Simulation summary

Q: What does optB86b-vdW on r²SCAN geometries give for a copper dopant on a hafnium site (Cu_Hf) in HfC (space group Fm-3m) (rich limits set by the pure elements or spontaneous vacancies, ignoring other compounds) (remark: not checked against measurements)?
A: The dissolution energy of Cu from bulk Cu (Hf-rich) is 6.40 eV and the dissolution energy of Cu from bulk Cu (C-rich) is 4.98 eV.

Q: What does optB88-vdW//r²SCAN+rVV10 give for the reaction RuCp2 → C10H9Ru* + H* (by C-H scission, with the H going to the surface's N; RuCp2 = bis(cyclopentadienyl)ruthenium) at a full inhibitor layer of 3-hexyne (bound by hexyne → C6H9* + ½ H2; 2.8 per nm²), less one molecule per cell, on bare TiN(100) (1.78 nm² cell) (remark: not checked against measurements)?
A: The ΔETS (vs. separated reactants) is 0.46 eV, the energy barrier with respect to the adsorbed state is 1.50 eV, the shift of the transition-state energy by the inhibitor, inhibited less uninhibited surface, each at its best site is 0.15 eV and the reaction energy with the products still adsorbed, referenced to the separated reactants is 0.32 eV.

Q: What does ωB97M-V/SMD//B3LYP-D4 give for the aqueous cleavage of the Si-N bond of Si(SiH3)(NH2)2-NHSiH3 (a cluster model of silicon-rich nitride) by acid hydrolysis with H3O⁺ (3 further explicit waters, etchant at 1 mol/L, associative path) (remark: this method missed its lab check; the change with temperature is unreliable; probably overstates the barrier, as another protonated group would leave first; ωB97M-V's Si-N barriers are far below those from measured etch rates)?
A: The largest free energy barrier at 80 °C measured from the reactants or any preceding on- or off-pathway minimum is 67.6 kJ/mol, the log10 of the reaction rate per bond in 1/s from the Eyring equation at 80 °C with 1 M etchant is 2.9, the largest free energy barrier at 160 °C measured from the reactants or any preceding on- or off-pathway minimum is 70.3 kJ/mol and the log10 of the reaction rate per bond in 1/s from the Eyring equation at 160 °C with 1 M etchant is 4.5.

Q: What does r²SCAN+rVV10 give for wz-AlN:Mg,Ti with 16.7% Mg and 16.7% Ti as percentages of all cation sites ((0001) film at 0% biaxial strain, one quasi-random Al32Mg8Ti8N48 cell, single domain) (remark: this method missed its lab check)?
A: The effective piezoelectric coefficient d33,f of a clamped film along the film normal is 7.33 pm/V.